Within DFT (PBEsol), Zr2TaNbGe2 (Immm) (+1.2% biaxial strain in the (001) plane) (remark: doubtful: the average over energy may be far from the value at the Fermi level itself, and can even change the other way) is found to have a density of states within about 0.2 eV of the Fermi energy of 0.490 states/eV per atom. Hf5Bi4 (No. 87) (+1.6% equibiaxial strain in (001), other strain components zero) was studied in HSE06 hybrid DFT, where its density of states within about 0.2 eV of the Fermi energy equals 0.672 states/eV per atom, its ΔE vs. the undeformed cell equals 5.659 meV per atom and its direction-averaged in-plane stress σip (positive for tension) equals 2.135 GPa. Sr2RuCuZn6 (No. 12) (+3% equibiaxial strain in (001), other strain components zero) was studied in r2SCAN meta-GGA, where its density of states within about 0.2 eV of the Fermi energy equals 0.374 states/eV per atom, its ΔE vs. the undeformed cell equals 14.16 meV per atom and its direction-averaged in-plane stress σip (positive for tension) equals 3.389 GPa. ScPt2Cu (No. 123) was studied in vdW-DF3-opt2, where its density of states within about 0.2 eV of the Fermi energy equals 0.171 states/eV per atom and its mean magnitude of the group velocity on the Fermi surface equals 5.226 10⁵ m/s. Within r²SCAN-L, Sb2GaP3 (No. 71) is found to have a density of states within about 0.2 eV of the Fermi energy of 0.406 states/eV per atom. Within LDA (VWN), ScTa2Ga4 (I4/mmm) (+1.5% biaxial strain in the (001) plane) is found to have a density of states within about 0.2 eV of the Fermi energy of 0.426 states/eV per atom. Within HSE06 hybrid DFT, D03 Cu3Al ((110) plane strained biaxially by +1.5%) is found to have a density of states within about 0.2 eV of the Fermi energy of 0.213 states/eV per atom and a mean magnitude of the group velocity on the Fermi surface of 14.79 10⁵ m/s. Within DFT (PBEsol), FeCuGa2 (No. 123) (uniaxial ε_[001] = +2.4%, ε⊥ = 0) is found to have a density of states within about 0.2 eV of the Fermi energy of 0.585 states/eV per atom, a mean magnitude of the group velocity on the Fermi surface of 3.891 10⁵ m/s, a near-EF spin polarization of -42.32 %, a maximum local spin moment of 1.681 μB, a magnetocrystalline anisotropy energy (MAE, easy axis positive) of 0.063 meV per atom and a magnetocrystalline anisotropy constant K (K > 0 for an easy axis) of 0.788 MJ/m³. La4GeTeSe2 (No. 139) (in the La4SnTeSe2 lattice) was studied in HSE06 hybrid DFT, where its density of states within about 0.2 eV of the Fermi energy equals 0.329 states/eV per atom. LaY2B6 (R-3m) (+2% biaxial strain in the (0001) plane) was studied in r2SCAN meta-GGA, where its density of states within about 0.2 eV of the Fermi energy equals 0.410 states/eV per atom and its direction-averaged in-plane stress σip (positive for tension) equals 2.379 GPa. Within revTPSS, Hg2TeS (No. 123) is found to have a density of states within about 0.2 eV of the Fermi energy of 0.498 states/eV per atom and a mean magnitude of the group velocity on the Fermi surface of 6.159 10⁵ m/s. Rb2NbBr2I4 (No. 12) was studied in revTPSS, where its density of states within about 0.2 eV of the Fermi energy equals 1.088 states/eV per atom. ScGe2InTe5 (No. 156) was studied in rev-vdW-DF2, where its density of states within about 0.2 eV of the Fermi energy equals 0.174 states/eV per atom. Within revTPSS, TiCr5Tl2 (No. 115) is found to have a density of states within about 0.2 eV of the Fermi energy of 0.760 states/eV per atom. Within WC, Ca2HfFeO6 (No. 225) is found to have a density of states within about 0.2 eV of the Fermi energy of 0.344 states/eV per atom, a near-EF spin polarization of -100 % and a maximum local spin moment of 1.655 μB. Within DFT-LDA, Pd3RuTe6 (No. 8) is found to have a density of states within about 0.2 eV of the Fermi energy of 0.567 states/eV per atom. Cr4Mo3 (No. 12) was studied in r2SCAN meta-GGA, where its density of states within about 0.2 eV of the Fermi energy equals 0.678 states/eV per atom. Within HSE06 hybrid DFT, AgCu2Ga5 (No. 8) (in the AgCu2Al5 lattice) is found to have a density of states within about 0.2 eV of the Fermi energy of 0.247 states/eV per atom. Within DFT (PBEsol), Pt2B (No. 58) is found to have a density of states within about 0.2 eV of the Fermi energy of 0.253 states/eV per atom. PtPd5As (P4/mmm) (-1.5% biaxial strain in the (001) plane) was studied in r²SCAN+rVV10, where its density of states within about 0.2 eV of the Fermi energy equals 0.599 states/eV per atom. Ta3B2 (No. 127) (uniaxial ε_[100] = +1.5%, ε⊥ = 0) was studied in DFT (PBEsol), where its density of states within about 0.2 eV of the Fermi energy equals 0.272 states/eV per atom, its ΔE vs. the undeformed cell equals 4.356 meV per atom and its uniaxial stress σ (positive in tension) equals 7.978 GPa. CoNb6 (I4/mmm) was studied in DFT (PBEsol), where its density of states within about 0.2 eV of the Fermi energy equals 1.035 states/eV per atom. Within HSE06 hybrid DFT, TaTi2C (No. 65) is found to have a density of states within about 0.2 eV of the Fermi energy of 0.482 states/eV per atom and a mean magnitude of the group velocity on the Fermi surface of 4.120 10⁵ m/s. Within r²SCAN-L, Mg4Pb (No. 164) is found to have a density of states within about 0.2 eV of the Fermi energy of 0.379 states/eV per atom.